Q: What does HSE06+BSE give for trigonal carborundum [P3m1, #156] (shear strain of +0.75% between the [11$\bar{2}$0] and [0001] directions)?
A: The median optical transition energy E$_{med}$ is 7.240 eV.

Task: estimate the G0W0+BSE result for hexagonal SrNiO3 [P63/mmc] (at 3 GPa) (remark: doubtful: the differences between the cells may be largely numerical noise or rounding).
Answer: median optical transition energy E$_{med}$ 6.292 eV

Task: estimate the HSE06+BSE result for orthorhombic C$_3$H$_3$BrO$_2$ [Cmc2$_1$, #36].
Answer: median optical transition energy E$_{med}$ 7.733 eV

Task: estimate the HSE06+BSE result for monoclinic SrSbO$_3$ [C2/m, #12] (using the SrBiO$_3$ cell parameters).
Answer: median optical transition energy E$_{med}$ 5.237 eV